With r²SCAN on HSE06 geometries, we obtain for Ag on Ga's site in wurtzite GaN (P63mc) (charge -1, spin 1/2, about C3v symmetry, nucleus: Ga with 4 N at 1.92 to 1.96 Å, 1.92 Å from the atom with the most spin, mean of 3 alike) (remark: the isotropic part lacks core polarization; in a test radical the isotropic part was over 25% off the all-electron value) a gallium-69 contact hyperfine constant of -57.4 MHz and an axial hyperfine coupling constant b of ⁶⁹Ga (with A∥ = a + 2b) of 0.86 MHz.
Calculations on the Li<sub>Ga</sub>–Li<sub>i</sub> pair in beta-Ga<sub>2</sub>O<sub>3</sub> (C2/m, #12) (charge 0, spin 1/2, on the Ga site with 4 O at a mean 1.84 Å, about C1 symmetry, nucleus: Ga with 4 O at 1.81 to 1.88 Å, 1.88 Å from the atom with the most spin) with PBEsol on HSE06 geometries (remark: a lower, rearranged state exists; the isotropic part lacks core polarization) yield a gallium-69 contact hyperfine constant of -65.7 MHz and an axial hyperfine coupling constant b of ⁶⁹Ga (with A∥ = a + 2b) of 1.25 MHz.